DFT results

Compound & Symmetry & Theory & Formation energy per atom [eV/atom] \\
\hline
Pd3Sn & Fm-3m & MACE-MPA-0 (machine-learned potential) & -0.46 \\